the dissociation step *CHCCHC → *CCHC + *CH on O/Ir(111) with 5.8 O atoms per nm² already on the surface (1.03 nm² cell) was studied in optB88-vdW//rev-vdW-DF2 (remark: the same calculation in rev-vdW-DF2 missed its lab check on clean surfaces' barriers; the barrier may be too high, as the path starts above the reactants' lowest state; the layer rearranges into a higher form than its reference, and a lower one may exist), where its activation barrier relative to the adsorbed reactant equals 1.68 eV and its reverse E_a relative to isolated adsorbed products equals 1.59 eV.
Within rev-vdW-DF2, RhCl3(a) → RhCl2(a) + Cl(a) on the Rh(111) surface with a preadsorbed silicon density of 9.9 atoms/nm² (1.01 nm² cell) (remark: this method missed its lab check on clean surfaces' barriers; a bond is so stretched that an adsorbate may be little more than its pieces; it may split as it lands) is found to have an activation barrier relative to the adsorbed reactant of 0.23 eV.
the reaction AlH3(N(CH3)3)* → AlH3* + N(CH3)3* on Ru(0001) precovered with 5.9 Cl per nm² (1.02 nm² cell) was studied in optB88-vdW//rev-vdW-DF2 (remark: the same calculation in rev-vdW-DF2 missed its lab check on clean surfaces' barriers; the barrier may be too high, as the path starts above the reactants' lowest state), where its activation barrier relative to the adsorbed reactant equals 1.61 eV, its transition-state level on the energy profile, with the gas-phase reactant as zero equals -1.86 eV and its ΔE_TS relative to the clean surface (gas-phase reference for both) equals 0.83 eV.
the reaction H2* → 2 H* on Mo(321) precovered with 1.8 PhEt per nm² (1.67 nm² cell, PhEt: ethylbenzene) was studied in RPBE//rev-vdW-DF2 (remark: it may split as it lands), where its activation barrier relative to the adsorbed reactant equals 0.02 eV.
CH2NH2(a) → CH2(a) + NH2(a), RuAl(110), Al/Ru termination was studied in optB88-vdW//rev-vdW-DF2 (remark: the same calculation in rev-vdW-DF2 missed its lab check; further bonds break past the saddle), where its activation barrier relative to the adsorbed reactant equals 0.97 eV.
the reaction Cu(hfac)2* → Cu(hfac)* + hfac* on Al-terminated θ-CuAl2(001) precovered with 21.9 Cu per nm² (1.83 nm² cell, hfac: hexafluoroacetylacetonate) was studied in optB88-vdW//rev-vdW-DF2 (remark: the same calculation in rev-vdW-DF2 missed its lab check on clean surfaces' barriers; the surface itself rearranges; the layer rearranges into a lower form than its reference; it may split as it lands; counts from the reactant's rearranged layer; the layer is metastable; only an estimate, as no saddle converged), where its activation barrier relative to the adsorbed reactant equals 0.53 eV.